At the r2SCAN+rVV10 with independent particles and HSE06's gap, where absorption reaches 1 per μm level, trigonal caesium antimony chloride [P-3m1, trigonal] (remark: by direct transitions alone, 0.14 eV above the indirect gap) shows a photon energy at which absorption reaches 1 per μm of 3.03 eV. According to r2SCAN+rVV10 with independent particles and r2SCAN+rVV10's gap, where absorption reaches 1 per μm, half-Heusler ScPtSb (remark: by direct transitions alone, 0.42 eV above the indirect gap) has a photon energy at which absorption reaches 1 per μm of 1.17 eV. According to an independent-particle absorption spectrum (r2SCAN, shifted to HSE06's gap), KICl4 [P4/mcc] (remark: by direct transitions alone, 0.75 eV above the indirect gap) has a photon energy at which absorption reaches 1 per μm of 3.82 eV. At the r2SCAN with independent particles and HSE06's gap, where absorption reaches 1 per μm level, NaGe2N3 [Imm2, orthorhombic] (gap: HSE06, wavelength: 589, thickness: 500) (remark: by direct transitions alone, 0.32 eV above the indirect gap) shows a photon energy at which absorption reaches 1 per μm of 2.82 eV. According to r2SCAN with independent particles and HSE06's gap, where absorption reaches 1 per μm, LiPHF5 [P1, triclinic] (gap: HSE06, wavelength: 157, thickness: 500) has a photon energy at which absorption reaches 1 per μm of 9.81 eV. According to r2SCAN+rVV10 with independent particles and G0W0's gap, where absorption reaches 1 per μm, CaLa2GeCl4 [R-3m, rhombohedral] (remark: by direct transitions alone, 0.17 eV above the indirect gap) has a photon energy at which absorption reaches 1 per μm of 0.87 eV. According to r2SCAN with independent particles and G0W0's gap, where absorption reaches 1 per μm, ordered ZrSe1.5S0.5 [R-3m, rhombohedral] (gap: G0W0, wavelength: 1550, thickness: 500) has a photon energy at which absorption reaches 1 per μm of 1.11 eV. According to r2SCAN with independent particles and G0W0's gap, where absorption reaches 1 per μm, MgCdGeSe4 [Pnma, orthorhombic] (gap: G0W0, wavelength: 589, thickness: 500) (remark: 0.45 eV above the gap) has a photon energy at which absorption reaches 1 per μm of 2.83 eV. At the r2SCAN+rVV10 with independent particles and HSE06's gap, where absorption reaches 1 per μm level, InTe (indium(II) telluride) [P-3m1, trigonal] shows a photon energy at which absorption reaches 1 per μm of 1.04 eV. According to r2SCAN with independent particles and HSE06's gap, where absorption reaches 1 per μm, HgZnGeS4 [I-4] has a photon energy at which absorption reaches 1 per μm of 2.83 eV. At the r2SCAN with independent particles and HSE06's gap, where absorption reaches 1 per μm level, Ca2(O2)F2 [P-3m1, trigonal] (gap: HSE06, wavelength: 589, thickness: 500) shows a photon energy at which absorption reaches 1 per μm of 5.56 eV. At the r2SCAN with independent particles and rev-vdW-DF2's gap, where absorption reaches 1 per μm level, ordered Mg0.25Cd0.75Se [I-42m, tetragonal] shows a photon energy at which absorption reaches 1 per μm of 0.99 eV. According to r2SCAN+rVV10 with independent particles and HSE06's gap, where absorption reaches 1 per μm, Rb2Se2 [P-62m, hexagonal] (remark: by direct transitions alone, 2.04 eV above the indirect gap) has a photon energy at which absorption reaches 1 per μm of 3.92 eV. At the r2SCAN with independent particles and HSE06's gap, where absorption reaches 1 per μm level, SnNb2O6 (tin niobate) [R3, rhombohedral] (remark: by direct transitions alone, 0.04 eV above the indirect gap) shows a photon energy at which absorption reaches 1 per μm of 3.27 eV. At the r2SCAN with independent particles and HSE06's gap, where absorption reaches 1 per μm level, beta-SbO2 [C2/c] (remark: by direct transitions alone, 0.49 eV above the indirect gap) shows a photon energy at which absorption reaches 1 per μm of 4.00 eV. At the r2SCAN+rVV10 with independent particles and HSE06's gap, where absorption reaches 1 per μm level, Rb2PtCl4 (rubidium tetrachloroplatinate(II)) [P4/mmm, tetragonal] shows a photon energy at which absorption reaches 1 per μm of 5.35 eV. According to r2SCAN+rVV10 with independent particles and HSE06's gap, where absorption reaches 1 per μm, CaSnSiS4 [P21, monoclinic] has a photon energy at which absorption reaches 1 per μm of 2.60 eV. At the r2SCAN+rVV10 with independent particles and HSE06's gap, where absorption reaches 1 per μm level, Na2S [P63/mmc] shows a photon energy at which absorption reaches 1 per μm of 2.92 eV. According to r2SCAN+rVV10 with independent particles and HSE06's gap, where absorption reaches 1 per μm, NbSe2Cl2 [C2/m, monoclinic] (remark: by direct transitions alone, 0.30 eV above the indirect gap) has a photon energy at which absorption reaches 1 per μm of 1.81 eV. According to r2SCAN+rVV10 with independent particles and HSE06's gap, where absorption reaches 1 per μm, K2BaSrAs2 [R3m, rhombohedral] (remark: by direct transitions alone, 0.35 eV above the indirect gap) has a photon energy at which absorption reaches 1 per μm of 1.94 eV. According to r2SCAN with independent particles and HSE06's gap, where absorption reaches 1 per μm, K3SbS4 (potassium tetrathioantimonate) [I-43m, cubic] (remark: by direct transitions alone, 0.33 eV above the indirect gap) has a photon energy at which absorption reaches 1 per μm of 3.69 eV. At the r2SCAN with independent particles and HSE06's gap, where absorption reaches 1 per μm level, cubic spinel germanium(IV) nitride (remark: by direct transitions alone, 0.51 eV above the indirect gap) shows a photon energy at which absorption reaches 1 per μm of 3.95 eV. According to r2SCAN+D4 with independent particles and r2SCAN+D4's gap, where absorption reaches 1 per μm, LiLuC [F-43m, cubic] has a photon energy at which absorption reaches 1 per μm of 1.07 eV. At the r2SCAN+rVV10 with independent particles and r2SCAN+rVV10's gap, where absorption reaches 1 per μm level, Na3AlP2 [Ibam, orthorhombic] (remark: by direct transitions alone, 0.42 eV above the indirect gap) shows a photon energy at which absorption reaches 1 per μm of 2.27 eV.